Within r2SCAN, the (112) facet of tetragonal LiBaTeF in P4/nmm is found to have a γ$_{surf}$ of 0.5 J/m^2. Within r2SCAN, the (11$\bar{2}$0) facet of rhombohedral LiBa$_{3}$SbO$_{6}$ in R$\bar{3}$c is found to have a γ$_{surf}$ of 0.9 J/m^2. Within r2SCAN+rVV10, the (100) facet of orthorhombic NaMg$_{2}$GaTe$_{4}$ in Pmn2$_{1}$ is found to have a γ$_{surf}$ of 0.4 J/m^2. The (11$\bar{1}$) facet of monoclinic Bi$_{3}$SbTe$_{2}$ in C2/c was studied in r2SCAN+rVV10, where its γ$_{surf}$ equals 0.3 J/m^2. Within r2SCAN, the (221) facet of cubic K$_{2}$W$_{3}$S$_{4}$ in Pm$\bar{3}$m is found to have a γ$_{surf}$ of 0.4 J/m^2. Within r2SCAN, the (100) surface of Ta6Co8Be15 in Fm-3m (no spin) is found to have a γ$_{surf}$ of 2.9 J/m^2. The (100) facet of monoclinic LiRuO$_{2}$ in C2/m was studied in r2SCAN (remark: perhaps lowered by a distortion), where its γ$_{surf}$ equals 1.0 J/m^2. Within r2SCAN, the (011) facet of weberite-type Y$_{3}$TaO$_{7}$ in C222$_{1}$ is found to have a γ$_{surf}$ of 0.9 J/m^2. Within r2SCAN, the (001) surface of Ag3Hg2Zn2 in I4/mmm is found to have a γ$_{surf}$ of 0.5 J/m^2. The (100) surface of Ag23PbHgO4(PO4)7 in P1 was studied in r2SCAN (remark: may be polar), where its γ$_{surf}$ equals 0.5 J/m^2. Within r2SCAN+D4, the (101) facet of monoclinic YbSbSe$_{3}$ in P2$_{1}$/c (remark: perhaps lowered by a distortion) is found to have a γ$_{surf}$ of 0.4 J/m^2. Within r2SCAN+U+rVV10, the (011) facet of orthorhombic copper(I) perrhenate in Cmcm is found to have a γ$_{surf}$ of 0.4 J/m^2. The (301) facet of tetragonal Ti$_{2}$TcSi$_{2}$ in P4/mbm was studied in r2SCAN, where its γ$_{surf}$ equals 2.2 J/m^2. The (111) facet of cubic BaLa$_{27}$As$_{26}$ in Pm$\bar{3}$m was studied in r2SCAN+rVV10 (remark: perhaps lowered by a distortion), where its γ$_{surf}$ equals 0.8 J/m^2. Within r2SCAN+D4, the (101) facet of tetragonal Ra$_{2}$P in I4/mmm is found to have a γ$_{surf}$ of 0.2 J/m^2. The (100) facet of orthorhombic Cu$_{2}$SiTe$_{2}$Se in Cmc2$_{1}$ was studied in r2SCAN, where its γ$_{surf}$ equals 0.2 J/m^2.